Calculated properties

Q: What does r2SCAN give for Br1 Cl1 F8 Rb2 in Immm, No. 71?
A: The formation energy is -1.64 eV per atom.

Q: What does r2SCAN give for intermetallic Au5Zn7 in C2/m, No. 12?
A: The formation energy is -0.17 eV per atom.

Q: What does r2SCAN+rVV10 give for Cl2 O3 Rb8 in C2/m, No. 12?
A: The formation energy is -1.44 eV per atom.

Q: What does r2SCAN give for Mg6CoTe2 (magnesium cobalt telluride) in P-62m, No. 189?
A: The formation energy is -0.31 eV per atom.